Compound & Space group & System & Method & Remark & Result & experiment \\
\hline
clean Cu(111) & - & bis(cyclopentadienyl)ruthenium adsorbed on a full inhibitor layer of acetic acid (bound by AcOH → C2H3O2* + ½ H2; 6.7 per nm²), less one molecule per cell,, 1.48 nm² cell & optB88-vdW//r²SCAN+rVV10 & not checked against measurements & molecular adsorption energy, E(surface + molecule) − E(surface) − E(molecule) -0.74 eV & - \\
zincblende indium(III) antimonide & - & Zn atom occupying an In lattice site & HSE06 + a hydrogenic model with r²SCAN's band mass & an unsure finite-size correction; spin-orbit coupling matters here, and is left out; this method missed its lab check & acceptor ionization energy (0/−1) 0.02 eV; (0/−1) level's depth below the conduction band minimum 0.35 eV & InSb (F-43m): defect level above the valence band 9.86 meV, or 0.00986 eV (for Zn, acceptor, In site); InSb (zincblende, F-43m): defect level above the valence band 9.86 meV (for Zn, acceptor) \\
TiCpCl adsorbed on Si-terminated TiSi(210) (axes b < c < a) & - & - & rev-vdW-DF2 & - & intra-adsorbate Ti–Cl bond length 2.38 angstrom & - \\
Ge-doped tetragonal Hf0.5Zr0.5O2 (P42/nmc) with 3.12% of the cation sites substituted & - & stress-free, one quasi-random Zr16Hf15GeO64 cell & r²SCAN+rVV10 & not checked against measurements & minimum pseudocubic lattice parameter 5.059 angstrom; intermediate pseudo-cubic cell parameter 5.061 angstrom; long-axis lattice parameter of the pseudocubic cell 5.186 angstrom & - \\
B2 Ni2 Y1 & C2/c & r2SCAN structure, axes b < c < a & PBEsol & - & average carrier speed at the Fermi level 3.65 ×10⁵ m/s & - \\
free-standing (001) slab of polar orthorhombic (Pca21) HfO2 with 6 cation layers & - & polar axis c, at +3% biaxial strain, bare, faces named by its polarization as cut & LDA on r²SCAN+rVV10 geometries & not checked against measurements; the film left that phase as it relaxed, and what it became depends on the search & slab excess energy over the equally strained bulk, divided by the combined area of both faces 1.487 J/m2; relative energy (unstrained monoclinic P21/c bulk taken as zero) 603.7 meV per cation; vacuum level offset ΔE_vac (positive polar face minus negative polar face) 0.00 eV & - \\
gaseous Ga(NCO)3 & - & - & PBE0-D3(BJ) & - & d(Ga-N), centre to ligand 1.798 angstrom; intrinsic atomic orbital charge on the central Ga 1.23 e; Q_Bader of the central Ga 1.86 e & - \\
HfZrO4 & Pc & interstitial Pt, an ordered alloy, in the lowest form on its migration path & r²SCAN & a rival form or path lies close; not checked against measurements & relaxation volume at charge +2, Fermi level at the top of the valence band 21.8 Å^3; relaxation volume of the defect with charge +2, electron chemical potential at the CBM 26.0 Å^3 & - \\
gaseous Mo(C2H4)(CO)2 & - & name: dicarbonyl(ethylene)molybdenum & ωB97M-V//ωB97X-D3(BJ) & - & proportion of Mo 4d character in the vertically ionised molecular orbital 73 %; proportion of O 2p character in the vertically ionised molecular orbital 12 %; proportion of C 2p character in the vertically ionised molecular orbital 10 %; √⟨r²⟩ of the orbital emptied upon vertical ionization 1.6 angstrom & - \\
polar orthorhombic (Pca21) Hf0.5Zr0.5O2 with Y on 6.25% of the cation sites, Gd on 6.25% of the cation sites and compensating vacancies on 3.12% of the O sites & - & stress-free, one quasi-random Hf14Zr14Y2Gd2O62 cell, uniform polarization reversal with oxygen crossing the cation planes, through Pbcm & PBEsol & not checked against measurements & ferroelectric switching barrier 163.9 meV per formula unit; energy difference between the reversed and initial states at fixed dopant positions 21.2 meV per formula unit; P_sp (half the switching charge along c) 70.1 μC/cm² & - \\
the reaction OH* → H* + O* on Al/Ir-terminated IrAl(110) & - & - & optB88-vdW//rev-vdW-DF2 & not checked against measurements & energy change of the surface reaction, each species adsorbed on its own -0.44 eV & - \\
InGaZnO4 (IGZO) & P2/m & Al atom occupying a Zn lattice site complexed with an O self-interstitial, Ga and Zn ordered in rows, charge +1, C1 symmetry & r²SCAN & - & O–O bond length at the defect 1.449 angstrom; interatomic distance d_Al–O from the defect Al, averaged over 4 adjacent O atoms 1.833 angstrom; total spin moment m_spin 0 μB & - \\